cubic MgNi2 in Fd-3m was studied in r²SCAN, where its formation enthalpy equals -0.16 eV per atom. In the lab, MgNi2 (P63/mmc) shows a formation enthalpy of -55.2 kJ/mol.
Within rev-vdW-DF2, trigonal vanadium(IV) sulfide (VS2) in P-3m1 is found to have a formation enthalpy of -0.96 eV per atom.
Within r²SCAN, trigonal MgAg6Al2 in P-3m1 is found to have a formation enthalpy of -0.02 eV per atom.
monoclinic Zn10Ti19O48 in P2/m was studied in HSE, where its formation enthalpy equals -2.73 eV per atom.
monoclinic Li4Sr2CaSi2N6 in C2/m was studied in r²SCAN, where its formation enthalpy equals -1.06 eV per atom.
trigonal HgScHf2N2 in P-3m1 was studied in r²SCAN, where its formation enthalpy equals -1.43 eV per atom.
trigonal KSi18C18H12Br in P312 was studied in r²SCAN, where its formation enthalpy equals -0.29 eV per atom.
orthorhombic technetium(III) bromide (TcBr3) in Pmmn (no spin) was studied in r2SCAN+rVV10, where its formation enthalpy equals -0.44 eV per atom.
cubic La3BiTe3 in P213 was studied in r2SCAN+rVV10, where its formation enthalpy equals -1.74 eV per atom.
orthorhombic Rh5IrAs3 in Imm2 was studied in r²SCAN, where its formation enthalpy equals -0.45 eV per atom.
Within r2SCAN+U, monoclinic KLi8CuCo5Si5O20 in Pc is found to have a formation enthalpy of -2.32 eV per atom.
CsNaBiS2 in Pc was studied in r2SCAN+rVV10, where its formation enthalpy equals -0.96 eV per atom.
triclinic Rb5Mn2O8(O2)2 in P-1 was studied in r²SCAN, where its formation enthalpy equals -1.46 eV per atom.
Within r2SCAN+rVV10, tetragonal Ca4PdO5 in I4/m is found to have a formation enthalpy of -2.68 eV per atom.
Within r²SCAN, PdTi39N40 in I4 is found to have a formation enthalpy of -1.82 eV per atom.
Within r²SCAN, orthorhombic V4B3N in Cmcm is found to have a formation enthalpy of -1.01 eV per atom.